Computed values

Ba$_3$Pt$_7$Sn$_2$ (C2/m), neutral Ba vacancy (20-fold site), calculated in a cell of 36 atoms by DFT-r2SCAN => density of states within about 0.4 eV of the Fermi energy 0.387 states/eV per atom
V$_2$Sn$_3$Te$_{10}$ (C2/m) by DFT-r2SCAN => density of states within about 0.4 eV of the Fermi energy 0.560 states/eV per atom, DOS spin polarization near E$_F$ 22.23 %, largest on-site spin moment 1.804 μ_B
RbScTe$_2$ (R$\bar{3}$m) by HISS => calculated bandgap 1.98 eV
La2ZnPtO6 (R-3), neutral La vacancy, 30-atom cell by DFT-HSE06 (remark: doubtful: the k-mesh, or the interpolation on it, may be too coarse) => calculated widest DOS gap near the Fermi level E$_F$ 1.935 eV, calculated occupied-unoccupied gap 0.052 eV, total magnetization of the cell 1 μ_B
Ca$_3$Au$_2$AgIn$_3$ (P$\bar{6}$2m) by DFT-PBEsol (remark: doubtful) => density of states within about 0.2 eV of the Fermi energy 0.536 states/eV per atom
Hf2Ru6C (Fm-3m), N substituting for C, 1 in 4 by DFT (LDA) (remark: doubtful: it includes the strain energy of another functional's geometry) => ΔE$_{sub}$ -1.19 eV
K$_2$MgC$_2$O$_6$ (R$\bar{3}$m), Al-for-C substitution, 1-in-8 replacement by DSH (remark: doubtful) => total magnetization of the cell 1 μ_B
Cs$_2$TaF$_2$Br$_4$ (C2/m) by WC => calculated bandgap 0.00 eV
TaNiAl$_6$ (C2) by DFT-r2SCAN => density ρ 5.597 g/cm3, ⟨d$_{NN}$⟩ 2.638 Å, lattice constant a 8.879 Å, lattice parameter b 11.79 Å, cell length c 7.531 Å, ∠(a, c) of the conventional cell 115.0 deg
TiTaAlC (P$\bar{6}$m2), Mn-for-Ti substitution, 1-in-8 replacement by DFT-HSE06 => ΔE$_{sub}$ 2.30 eV
TaNb$_4$VC$_3$ (P1), neutral C vacancy (next to 4 Nb and 2 Ta), 36-atom supercell, elemental reference states by DFT-r2SCAN => ΔE$_f$ 3.08 eV
LaNiIn (P31m) by mBEEF => density of states within about 0.4 eV of the Fermi energy 0.689 states/eV per atom
Mg6Pd5Sn (Immm), (001) surface, 13.3 Å film by optPBE-vdW => vacuum work function 4.15 eV
Sr$_2$Sc$_2$O$_5$ (C2/m), neutral O interstitial, 36-atom supercell, elemental reference states by SevenNet-0 (machine-learned potential) => ΔE$_f$ -0.04 eV
FeCo$_3$Pd$_2$(11$\bar{2}$0) surface (P3m1), 5.2 Å thick film by HSEsol => calculated bandgap 0.00 eV
SnAsSe$_3$ (R3m) by PET-OMat-S (machine-learned potential) (remark: doubtful: it includes the strain energy of another functional's geometry) => formation enthalpy -0.21 eV/atom
ordered Hf$_{0.5}$Zr$_{0.5}$Ga$_3$ (P4/mmm), Al-for-Ga substitution (next to 8 Ga and 4 Hf), 1-in-24 replacement by BLYP (remark: doubtful: it includes the strain energy of another functional's geometry) => ΔE$_{sub}$ -0.28 eV
Sr2Pd2Zn3 (C2/m), (110) surface, 11.4 Å film by r2SCAN+D3(BJ)-ATM => specific surface energy 1.16 J/m2
SbTe$_5$ (P2/m), Sn-for-Sb substitution, 1-in-4 replacement by r2SCAN+SOC => density of states within about 0.4 eV of the Fermi energy 0.415 states/eV per atom
MnCr$_2$TeO$_8$(1 0 0) surface (Cmmm), 9.5 Å thick film by DFT-HSE06 (remark: not the ground state) => magnetization M 0.64 Bohr magnetons per atom
Sr8AuAs5 (I-4), neutral C interstitial, 28-atom cell, from the pure elements by DFT-PBEsol => ΔE$_f$ 3.07 eV
zinc-blende magnesium selenide (F$\bar{4}$3m), Cd-for-Mg substitution, 1-in-27 replacement by DFT-HSE06 => lattice constant a 5.961 Å, avg. dopant–NN distance (4 neighbors) 2.650 Å, relative variation of the volume per atom 0.346 %
SrMgZn$_2$Ga$_2$ (C2/m) by DFT-r2SCAN => lattice constant a 7.569 Å, lattice parameter b 4.363 Å, cell length c 7.482 Å, density ρ 5.137 g/cm3, ⟨d$_{NN}$⟩ 2.717 Å, Zn–neighbour distance averaged over the 3 closest atoms 2.525 Å
IrNi$_2$Ge (P4/mmm), neutral H interstitial, calculated in a cell of 32 atoms by DFT-r2SCAN => maximum host-atom displacement Δr$_{max}$ 0.036 Å